First-principles data

formula  space group  case  method  remark  result
Zr2CoSi2 (zirconium cobalt silicide)  C2/m, #12  -  r2SCAN  -  unit-cell parameter a 9.917 Å; cell parameter along the b axis 3.870 Å; cell length c 9.440 Å; D_calc 6.217 g/cc; ⟨d_NN⟩ 2.464 Å; ∠(a, c) of the conventional cell 118.7 deg
Ba4CaMg3Ge4  Pm  -  r2SCAN  -  mean atomic volume 29.7 Å3/atom
LiBaP (lithium barium phosphide)  P-6m2, #187  Sc_Ba, 1 in 8  HSE06  -  calculated widest band gap in the vicinity of the Fermi level 1.063 eV; calculated highest occupied to lowest unoccupied eigenvalue gap 0.000 eV; total magnetization of the cell 1 Bohr magnetons; highest spin moment of any atom 0.328 Bohr magnetons
Nb-Mn-Ir-Al compound NbMnIrAl  F-43m, #216  (110)-oriented surface, 4.3 Å film  PBEsol  -  work function φ 4.50 eV
CaNiF6 (calcium nickel fluoride)  R-3, #148  O_F, 1 in 24  PBEsol  -  calculated widest band gap in the vicinity of the Fermi level 0.503 eV; calculated highest occupied to lowest unoccupied eigenvalue gap 0.503 eV
Co-Pd-Ni compound Co4PdNi  Amm2, #38  (110)-oriented surface, 6.4 Å film  AM05  -  net magnetization 1.34 μB per atom
Ti-Rh-Co-Zn compound TiRhCoZn  F-43m, #216  neutral V_Ti, 32-atom cell  PBEsol  -  average outward displacement of the defect's nearest neighbors -0.040 Å; largest displacement magnitude among host-lattice atoms 0.059 Å
Ta-W compound Ta7W5  Cmmm, #65  neutral W_Ta (next to 8 Ta), 24-atom cell, W-rich  HSE06  doubtful: it includes the strain energy of another functional's geometry  energy of formation -0.30 eV
NbVMo2B4 (niobium vanadium molybdenum boride)  Amm2, #38  (010)-oriented surface, 6.3 Å film  PBEsol  -  work function φ 4.34 eV
Y-Mn-Au compound YMnAu4  P4/mmm, #123  (110)-oriented surface, 5.0 Å film  r2SCAN  -  work function φ 3.94 eV
Ga2Al3PAs4  R3m  (11-20) surface, 8.0 Å film  PBEsol  -  surface energy σ 0.77 J/m^2
B20 NiSi  P213  Cu substituting for Si, 1 in 16  r2SCAN+SOC  -  substitution energy E_sub -1.21 eV
Ag2Al6As3PTe4  Fmm2, #42  -  r2SCAN  -  enthalpy of formation -0.51 eV/atom
Ba4PI5  C2/m, #12  -  HSE06  -  enthalpy of formation -1.91 eV/atom
YScSe2 (yttrium scandium selenide)  R3m, #160  (11-20)-oriented surface, 9.6 Å film  LDA  -  density of states within about 0.2 eV of the Fermi energy 0.655 states/eV per atom
Zr5Si4 (zirconium silicide)  P6_3/mcm, #193  -  HSE06  -  density of states within about 0.4 eV of the Fermi energy 0.379 states/eV per atom